DFT results

Within r²SCAN, an ordered alloy with Ni substituting for 1 of 16 Mo atoms in Mo in Im-3m, no. 229 (uncharged Mo15Ni ordered cell, symmetry Pm-3m, pulled along [100] under uniaxial stress) is found to have a transverse strain (perpendicular to the load and to [010], at 1% tensile strain) of -0.3 %, a transverse strain (perpendicular to the load and to [010], at 2.5% tensile strain) of -0.7 %, a transverse strain (perpendicular to the load and to [010], at 5% tensile strain) of -1.4 %, a transverse strain (perpendicular to the load and to [010], at 7.5% tensile strain) of -2.1 %, a transverse strain (perpendicular to the load and to [010], at 10% tensile strain) of -2.8 % and a transverse strain (perpendicular to the load and to [010], at 11.2% tensile strain) of -3.2 %.
Cleavage fracture on a (0001) plane decorated with Ta_Ru substitutional defects in Ru in P63/mmc, no. 194 (tantalum sheet concentration 15.79/nm², equivalent to 1 in each primitive planar cell, neutral supercell, split at an interlayer distance of 2.13 Å) was studied in RPBE on rescaled r2SCAN geometries (remark: the same calculation in r2SCAN missed its lab check; may be of another magnetic state), where its change in the relaxed work of separation per Ta atom (its segregation energy from the crystal to the new surface, negative if it embrittles) equals 0.08 eV and its relative change in the relaxed work of separation (from the pure crystal's) equals 4.1 %.
The band of the symmetric Si-O stretch of O bonded to C and Si (mixed with the motion of the slab's own bonds; the lower in wavenumber of 2 such; one mode per cell) at the reacting site after the step N-H* + Si(nPr)(OMe)3 → N-Si(nPr)(OMe)2* + MeOH on β-Si3N4(0001) functionalized with NH2 at 6.0/nm² and NH at 6.0/nm² (in-plane cell area of 1.5 nm²) was studied in r2SCAN+rVV10 (remark: such values missed their lab check in r2SCAN+rVV10; the product may have lower forms; less sure, as it couples to atoms that were held), where its harmonic wavenumber equals 657 cm-1 and its harmonic wavenumber with D in place of H equals 613 cm-1.
An ordered monolayer of the phosphonic acid C7H9O3P (R-PO(OH)2 → RPO3H* + ½ H2, R = benzyl) on adsorbate-free Ag(111) surface (coverage 4.63 molecules nm⁻², 2 per surface cell) was studied in optB88-vdW on rev-vdW-DF2 geometries (remark: this kind of calculation missed its lab check; such changes were mostly too negative; noisy by about 0.05 eV), where its change in work function on coating equals -0.03 eV.